{"compound": "Au2Cu2Sn", "space_group": "P4/mbm", "system": "(100) facet, 13.8 Å thick film", "method": "SG4", "remark": "doubtful: it includes the strain energy of another functional's geometry", "surface energy per unit area [J/m2]": 1.2}
{"compound": "Rb2PdH2", "space_group": "I4/mmm", "system": "(001) facet, 12.7 Å thick film", "method": "r2SCAN meta-GGA", "surface energy per unit area [J/m2]": 0.1}
{"compound": "TiNb2Cu", "space_group": "P4mm", "system": "(110) facet, 9.2 Å thick film", "method": "optB88-vdW", "remark": "doubtful: it includes the strain energy of another functional's geometry", "surface energy per unit area [J/m2]": 2.2}
{"compound": "PdPb2", "space_group": "I4/mcm", "system": "(100) facet, 10.3 Å thick film", "method": "DFT (PBEsol)", "surface energy per unit area [J/m2]": 0.7}
{"compound": "Au6Ag5Cu", "space_group": "Immm", "system": "(001) facet, 18.2 Å thick film", "method": "DFT-LDA", "remark": "doubtful: it includes the strain energy of another functional's geometry", "surface energy per unit area [J/m2]": 1.5}
{"compound": "CrWN2", "space_group": "R3m", "system": "(11-20) facet, 7.1 Å thick film", "method": "MACE-MPA-0 (machine-learned potential)", "remark": "not the ground state", "surface energy per unit area [J/m2]": 1.7}
{"compound": "Ti5WZn2", "space_group": "I4/mmm", "system": "(100) facet, 9.0 Å thick film", "method": "PET-MAD-S 1.6 (machine-learned potential)", "surface energy per unit area [J/m2]": 2.1}
{"compound": "HfTiZnGa", "space_group": "I-4m2", "system": "(100) facet, 6.2 Å thick film", "method": "DFT (PBEsol)", "surface energy per unit area [J/m2]": 1.8}
{"compound": "MgAgBi", "space_group": "P4/nmm", "system": "(001) facet, 13.7 Å thick film", "method": "PET-OMat-S (machine-learned potential)", "surface energy per unit area [J/m2]": 0.2}
{"compound": "BaPd2Au", "space_group": "R-3m", "system": "(10-10) facet, 8.0 Å thick film", "method": "PET-OMat-S (machine-learned potential)", "surface energy per unit area [J/m2]": 0.9}
{"compound": "VPdS2", "space_group": "P-6m2", "system": "(11-20) facet, 6.1 Å thick film", "method": "DFT (PBEsol)", "surface energy per unit area [J/m2]": 1.2}
{"compound": "Zr5RuFe4", "space_group": "P4/mmm", "system": "(110) facet, 8.9 Å thick film", "method": "HSE06 hybrid DFT", "remark": "doubtful: it includes the strain energy of another functional's geometry", "surface energy per unit area [J/m2]": 1.8}
{"compound": "Ti3MoAl2", "space_group": "P-3m1", "system": "(10-10) surface, 3.9 Å film", "method": "HSE06 hybrid DFT", "remark": "doubtful: it includes the strain energy of another functional's geometry", "surface energy per unit area [J/m2]": 2.5}
{"compound": "lapieite (CuNiSbS3)", "system": "(001) facet, 12.1 Å thick film", "method": "DFT (PBEsol)", "surface energy per unit area [J/m2]": 0.4}
{"compound": "SrAuAg", "space_group": "P-6m2", "system": "(11-20) surface, 9.4 Å film", "method": "r2SCAN meta-GGA", "surface energy per unit area [J/m2]": 0.8}
{"compound": "RuFeIr4", "space_group": "Pmmm", "system": "(110) facet, 6.5 Å thick film", "method": "HSE03", "remark": "doubtful: it includes the strain energy of another functional's geometry", "surface energy per unit area [J/m2]": 2.4}
{"compound": "TiW2NbO8", "space_group": "Cmm2", "system": "(010) facet, 10.3 Å thick film", "method": "OFR2", "remark": "doubtful: it includes the strain energy of another functional's geometry", "surface energy per unit area [J/m2]": 1.4}
{"compound": "GaGe2Sb", "space_group": "I-42d", "system": "(110) facet, 6.3 Å thick film", "method": "r2SCAN+SOC", "remark": "doubtful: it includes the strain energy of another functional's geometry", "surface energy per unit area [J/m2]": 0.7}
{"compound": "Au2Al", "space_group": "Pnma", "system": "(001) facet, 8.9 Å thick film", "method": "DFT-LDA", "remark": "doubtful: it includes the strain energy of another functional's geometry", "surface energy per unit area [J/m2]": 1.6}
{"compound": "Au2AgSn4", "space_group": "R-3m", "system": "(10-11) surface, 3.9 Å film", "method": "DFT-LDA", "remark": "doubtful: it includes the strain energy of another functional's geometry", "surface energy per unit area [J/m2]": 0.6}
{"compound": "LaOsGe3", "space_group": "I4mm", "system": "(100) facet, 4.4 Å thick film", "method": "rMS-RPBEl", "remark": "doubtful: it includes the strain energy of another functional's geometry", "surface energy per unit area [J/m2]": 1.2}
{"compound": "MgY3N", "space_group": "R-3c", "system": "(10-10) surface, 7.9 Å film", "method": "DFT (PBEsol)", "surface energy per unit area [J/m2]": 1.3}
{"compound": "Ti3In2", "space_group": "R-3m", "system": "(10-11) facet, 3.9 Å thick film", "method": "DFT (PBEsol)", "surface energy per unit area [J/m2]": 1.6}
{"compound": "Ti2Mo5", "space_group": "R-3m", "system": "(0001) facet, 12.7 Å thick film", "method": "DFT (PBEsol)", "surface energy per unit area [J/m2]": 3.5}
{"compound": "Co3AuSn2", "space_group": "P-3m1", "system": "(10-10) facet, 3.7 Å thick film", "method": "DFT-LDA", "remark": "doubtful: it includes the strain energy of another functional's geometry", "surface energy per unit area [J/m2]": 1.8}
{"compound": "V5Cr", "space_group": "Cmmm", "system": "(100) facet, 4.1 Å thick film", "method": "DFT (PBEsol)", "surface energy per unit area [J/m2]": 2.8}
{"compound": "AcZn2VN4", "space_group": "I-42m", "system": "(100) facet, 13.4 Å thick film", "method": "r2SCAN+SOC", "remark": "doubtful: it includes the strain energy of another functional's geometry", "surface energy per unit area [J/m2]": 1.4}
{"compound": "InBiSe2", "space_group": "R-3m", "system": "(10-10) facet, 8.5 Å thick film", "method": "r2SCAN meta-GGA", "surface energy per unit area [J/m2]": 0.3}
{"compound": "WPt5Zn4", "space_group": "P4/mmm", "system": "(110) facet, 7.9 Å thick film", "method": "PET-OMat-S (machine-learned potential)", "surface energy per unit area [J/m2]": 1.7}
{"compound": "CaScPt2Ga2", "space_group": "P-3m1", "system": "(11-20) surface, 4.4 Å film", "method": "DFT (PBEsol)", "surface energy per unit area [J/m2]": 1.4}
{"compound": "MgPt5Pd2", "space_group": "I4/mmm", "system": "(100) facet, 5.8 Å thick film", "method": "r2SCAN+SOC", "remark": "doubtful: it includes the strain energy of another functional's geometry", "surface energy per unit area [J/m2]": 2.0}
{"compound": "L12 ZrPt3", "system": "(111) facet, 4.6 Å thick film", "method": "HSE06 hybrid DFT", "remark": "doubtful: it includes the strain energy of another functional's geometry", "surface energy per unit area [J/m2]": 1.9}